Simulation summary

## amorphous indium gallium zinc oxide with an atomic ratio of In:Ga:Zn = 1:4:1, Ga atom (bonded to 4 O; 2.88 Å from the defect) at an O vacancy (charge +2; the missing O was bonded to 3 Ga; nearest metals Ga at 2.0 Å, Ga at 2.1 Å, Ga at 2.2 Å, Ga at 2.9 Å and Ga at 3.5 Å)
r²SCAN results
remark: such values missed their lab check; a learned potential made the glass; includes a lasting rearrangement of the glass; the sign means little, as η is near 1
quadrupole coupling C_Q of ⁷¹Ga: 12.9 MHz
field-gradient asymmetry η: 1